Formula & System & Method & Remark & Result \\
\hline
W-terminated WC(0001), bare & reaction HfCp(NMe2)3 → Hf(NMe2)3* + C5H5* (HfCp(NMe2)3 = (cyclopentadienyl)tris(dimethylamido)hafnium), 0.88 nm² cell & RPBE//r²SCAN+rVV10 & r2SCAN+rVV10 missed its lab check on barriers; a higher saddle may lie on the way; crowded by its periodic images & activation energy E_a referenced to the adsorbed state 1.65 eV; transition-state energy relative to the separated reactants 2.04 eV \\
amorphous Si3N4 with 4.3 NH2 and 4.3 NH per nm² & reaction N-H* + Mn(iPr-amd)2 → N-Mn(iPr-amd)* + HiPr-amd (Mn(iPr-amd)2 = bis(N,N'-diisopropylacetamidinato)manganese), 2.33 nm² cell & optB88-vdW//r²SCAN+rVV10 & r2SCAN+rVV10 missed its lab check on barriers; a higher saddle may lie on the way; its edge-sharing tetrahedra may be unusually reactive; one patch of a glass that a learned potential made; the adsorbed molecule has a nearly broken bond; the slab has a lower form & activation energy E_a referenced to the adsorbed state 0.18 eV \\
Si(110) covered by a monolayer of hydrogen (one atom bound to each uppermost Si) & reaction Si-H* + HfCl4 → Si-Cl* + HfHCl3, 1.25 nm² cell & rev-vdW-DF2//r²SCAN+rVV10 & r2SCAN+rVV10 missed its lab check on barriers & activation energy E_a referenced to the adsorbed state 1.33 eV; transition-state energy relative to the separated reactants 0.97 eV \\
non-crystalline SiO₂ with 4.1 surface OH groups per square nanometer & reaction C8H18O3P* + H2 → OctPO3H2 + H* at a full inhibitor layer of octylphosphonic acid (bound by OctPO3H2 + OH* → PC8H18O3* + H2O; 4.1 per nm²), 1.45 nm² cell & HSE06-D3(BJ)//r²SCAN+rVV10 & r2SCAN+rVV10 missed its lab check on layers' densities and losses; one patch of a glass that a learned potential made; the reference surface relaxed to a lower form; the slab has a lower form & activation energy E_a referenced to the adsorbed state 1.57 eV; transition-state energy relative to the separated reactants 1.51 eV; adsorbed-product state energy with respect to the isolated reactants 0.75 eV; reaction energy from the separated reactants to the separated products 2.16 eV; byproduct desorption energy, E_des 1.40 eV \\
bare Pt(111) & reaction C2H5O* + H2O → EtOH + OH* at a full inhibitor layer of ethanol (bound by EtOH → C2H5O* + ½ H2; 4.2 per nm²), 1.67 nm² cell & optB88-vdW//r²SCAN+rVV10 & r2SCAN+rVV10 missed its lab check on layers' densities and losses; other bonds change too & activation energy E_a referenced to the adsorbed state 1.42 eV; transition-state energy relative to the separated reactants 0.75 eV; adsorbed-product state energy with respect to the isolated reactants -0.20 eV; reaction energy from the separated reactants to the separated products 0.65 eV; byproduct desorption energy, E_des 0.85 eV \\
TiN (100), bare & reaction [C4H10O3P]* + Mo(CO)6 → [C4H10O3P]Mo(CO)5* + CO at a full inhibitor layer of butylphosphonic acid (bound by BuPO3H2 → PC4H10O3* + ½ H2; 5.6 per nm²), less one molecule per cell,, 1.78 nm² cell & r²SCAN+rVV10 & not checked against measurements; from a constrained structure, not a true saddle; its electronic state is in doubt & activation energy E_a referenced to the adsorbed state 3.83 eV \\
H-passivated 4H-SiC(0001) with one H atom per top-layer Si & reaction Si-H* + Hf(MeCp)2Me(OMe) → Si-OMe* + HfH(MeCp)2Me (Hf(MeCp)2Me(OMe) = methoxo(methyl)bis(methylcyclopentadienyl)hafnium), 0.98 nm² cell & HSE06-D3(BJ)//r²SCAN+rVV10 & r2SCAN+rVV10 missed its lab check on barriers; a lower path may exist; on the hexagonally stacked one of this polytype's two terraces & activation energy E_a referenced to the adsorbed state 2.43 eV; transition-state energy relative to the separated reactants 1.61 eV \\
H-terminated Si₀.₅Ge₀.₅(100)-(2×1) (one H per dimer atom) & reaction MoOCl4 → MoCl4* + O*, 1.22 nm² cell & optB88-vdW//r²SCAN+rVV10 & r2SCAN+rVV10 missed its lab check on barriers; a higher saddle may lie on the way; an electron probably moves on adsorption; one random arrangement of the alloy; other bonds change too & activation energy E_a referenced to the adsorbed state 1.04 eV \\
amorphous HfO2 with 6.7 OH per nm² & reaction MoOCl4 → MoOCl4* (in which the surface's O-H bond parts), 1.19 nm² cell & optB88-vdW//r²SCAN+rVV10 & r2SCAN+rVV10 missed its lab check on barriers; a structure isn't fully relaxed; includes a rearrangement of the surface; its electronic state is in doubt; one patch of a glass that a learned potential made; other bonds change too & activation energy E_a referenced to the adsorbed state 1.69 eV \\
clean (111) facet of Ir & reaction Hf(NMe2)4 → C8H23HfN4* + H* (by C-H scission; Hf(NMe2)4 = tetrakis(dimethylamido)hafnium), 1.02 nm² cell & optB88-vdW//r²SCAN+rVV10 & r2SCAN+rVV10 missed its lab check on barriers; crowded by its periodic images & activation energy E_a referenced to the adsorbed state 1.01 eV; transition-state energy relative to the separated reactants -2.49 eV \\
OH-terminated disordered RuO₂ layer on Ru(0001) at 3.8 OH/nm², modelling native ruthenium oxide & reaction C4H12NOSi* + H* → C4H13NOSi at a full inhibitor layer of bis(dimethylamino)dimethylsilane (bound by SiMe2(NMe2)2 + H* → SiC4H12N* + C2H7N; 1.9 per nm²), 1.57 nm² cell & optB88-vdW//r²SCAN+rVV10 & r2SCAN+rVV10 missed its lab check on layers' densities and losses; its electronic state is in doubt; one patch of a glass that a learned potential made & activation energy E_a 0.46 eV; reaction energy with products adsorbed 0.34 eV; ΔE_rxn (separated products) 2.11 eV; byproduct desorption energy, E_des 1.77 eV \\
θ-TaN(0001), with a full layer of NH in the places of the next N & reaction N-H* + MoF6 → N-MoF5* + HF, 0.89 nm² cell & rev-vdW-DF2//r²SCAN+rVV10 & r2SCAN+rVV10 missed its lab check on barriers; includes a rearrangement of the surface; its electronic state is in doubt & activation energy E_a referenced to the adsorbed state 1.16 eV \\
clean (110) facet of Mo & reaction C9H13O3Si* + H2 → SiPh(OMe)3 + H* at a full inhibitor layer of trimethoxy(phenyl)silane (bound by SiPh(OMe)3 → SiC9H13O3* + ½ H2; 1.3 per nm²), 1.54 nm² cell & optB88-vdW//r²SCAN+rVV10 & r2SCAN+rVV10 missed its lab check on layers' densities and losses; a barrierless path may exist & activation energy E_a referenced to the adsorbed state 0.34 eV; transition-state energy relative to the separated reactants 0.11 eV; highest energy barrier from a minimum lying on the path itself 1.41 eV \\
bare W(110) & reaction Ru(tmm)(CO)3 → C7H5O3Ru* + H* (by C-H scission; Ru(tmm)(CO)3 = tricarbonyl(trimethylenemethane)ruthenium) at a full inhibitor layer of acetylacetone (enol) (bound by Hacac → C5H7O2* + ½ H2; 2.7 per nm²), 1.48 nm² cell & rev-vdW-DF2//r²SCAN+rVV10 & not checked against measurements; an unconfirmed saddle; the top may be a constrained point on the way into the layer & activation energy E_a referenced to the adsorbed state 2.70 eV \\
w-CoO(0001) with a bridging OH density of 5.7 × 10¹⁴ cm⁻² (Co native oxide model) & reaction Mo(NtBu)2(NMe2)2 → Mo(NtBu)2(NMe2)* + NMe2* (Mo(NtBu)2(NMe2)2 = bis(tert-butylimido)bis(dimethylamido)molybdenum), 1.40 nm² cell & HSE06-D3(BJ)//r²SCAN+rVV10 & r2SCAN+rVV10 missed its lab check on barriers; a lower path may exist & activation energy E_a referenced to the adsorbed state 1.06 eV; transition-state energy relative to the separated reactants -0.58 eV \\
clean (0001) facet of Ru & reaction C9H22NO3Si* → C9H21NO3Si + H* at a full inhibitor layer of (3-aminopropyl)triethoxysilane (bound by APTES → SiC9H22NO3* + ½ H2; 1.3 per nm²), 1.57 nm² cell & optB88-vdW//r²SCAN+rVV10 & r2SCAN+rVV10 missed its lab check on layers' densities and losses & activation energy E_a 0.59 eV; reaction energy with products adsorbed -0.22 eV; ΔE_rxn (separated products) 2.98 eV; byproduct desorption energy, E_des 3.20 eV \\
(0001)-oriented hexagonal La₂O₃ with a hydroxyl-terminated surface carrying 10.0 OH sites per nm² & reaction Ru(tmm)(CO)3 → RuC7H6O3* (in which the surface's O-H bond parts; Ru(tmm)(CO)3 = tricarbonyl(trimethylenemethane)ruthenium), 1.20 nm² cell & ωB97M-V//r²SCAN+rVV10 & r2SCAN+rVV10 missed its lab check on barriers; includes a rearrangement of the surface; the slab has a lower form; the surface has many forms, and lower ones may exist & activation energy E_a referenced to the adsorbed state 0.75 eV \\
amorphous WO3 with 4.1 OH per nm² (a model of tungsten's native oxide), carrying the product of O-H* + Ru(dmpd)2 → O-Ru(dmpd)* + Hdmpd & reaction Ru(dmpd)* + H2 → RuH(dmpd)* + H* (with that H on an atom that held the fragment), 1.46 nm² cell & rev-vdW-DF2//r²SCAN+rVV10 & not checked against measurements; an unconfirmed saddle; one patch of a glass that a learned potential made; the path was followed in a higher electronic state; the precursor's own reaction is doubtful & activation energy E_a referenced to the adsorbed state 1.47 eV; transition-state energy relative to the separated reactants 1.02 eV \\
GaN(0001), with OH on three in four of the top Ga atoms and H2O on the rest & reaction O-H* + MoF6 → O-MoF5* + HF, 1.05 nm² cell & rev-vdW-DF2//r²SCAN+rVV10 & r2SCAN+rVV10 missed its lab check on barriers; a higher saddle may lie on the way; includes a surface proton's move; the polar slab has an unscreened field; the slab has a lower form & activation energy E_a referenced to the adsorbed state 0.53 eV \\
amorphous MoO₃, OH coverage 4.1 nm⁻² (native MoOx model) & reaction Mo(MeCp)(CO)2(NO) → Mo(CO)2(NO)* + MeCp* (Mo(MeCp)(CO)2(NO) = dicarbonyl(methylcyclopentadienyl)(nitrosyl)molybdenum), 1.46 nm² cell & r²SCAN+rVV10 & this method missed its lab check on barriers; a lower path may exist; a structure isn't fully relaxed; one patch of a glass that a learned potential made; the saddle may be that of another motion & activation energy E_a referenced to the adsorbed state 2.23 eV; transition-state energy relative to the separated reactants 1.10 eV \\
a-Si₂N₂O (NH₂: 1.7 nm⁻², OH: 3.4 nm⁻², NH: 3.4 nm⁻²) & reaction O-H* + RuCp2 → O-Ru(C5H5)* + CpH (RuCp2 = bis(cyclopentadienyl)ruthenium), 1.18 nm² cell & ωB97M-V//r²SCAN+rVV10 & r2SCAN+rVV10 missed its lab check on barriers; its edge-sharing tetrahedra may be unusually reactive; one patch of a glass that a learned potential made; the slab has a lower form & activation energy E_a referenced to the adsorbed state 2.68 eV; transition-state energy relative to the separated reactants 1.81 eV \\
amorphous Al2O3 with 7.2 OH per nm², carrying the product of Ru(chd)(CO)3 → Ru(chd)(CO)2* + CO & reaction Ru(chd)(CO)2* + H2 → Ru(chd)(CO)(H2)* + CO, 1.11 nm² cell & rev-vdW-DF2//r²SCAN+rVV10 & not checked against measurements; one patch of a glass that a learned potential made; the ligand could probably leave far faster unaided; the slab has a lower form & activation energy E_a referenced to the adsorbed state 1.88 eV; transition-state energy relative to the separated reactants 1.78 eV \\
hydroxylated wurtzite ZnO(0001), with 5.6 bridging OH per nm² & reaction Mo(CO)6 → Mo(CO)5* + CO, 1.08 nm² cell & rev-vdW-DF2//r²SCAN+rVV10 & r2SCAN+rVV10 missed its lab check on barriers; the polar slab has an unscreened field & activation energy E_a referenced to the adsorbed state 0.90 eV; transition-state energy relative to the separated reactants 0.58 eV \\
half-monolayer Cl adsorbed in the fourfold hollows of Cu(100) (c(2×2) overlayer) & reaction HfCl4 → HfCl4 (which only trades Cl with the surface, and is left with no bond to it), 1.01 nm² cell & RPBE//r²SCAN+rVV10 & r2SCAN+rVV10 missed its lab check on barriers & activation energy E_a referenced to the adsorbed state 1.69 eV; transition-state energy relative to the separated reactants 2.02 eV \\